Computed values

crystal, space group, method, remark, "E_mix (ref. Sn3Se4 and Pb3Se4, both R-3m) [meV atom⁻¹]"
SnPb2Se4, Cm, MACE-MPA-0 (machine-learned potential), doubtful: it includes the strain energy of another functional's geometry, 16.93